Compound, Symmetry, Method, Remark, Result
AuSbO4, I-4, GGA-PBEsol, without LO-TO splitting, highest Γ-point phonon frequency 705 cm⁻¹
SrBaBr2, R-3m, GGA-PBEsol, -, volume per atom 45.0 Å³ per atom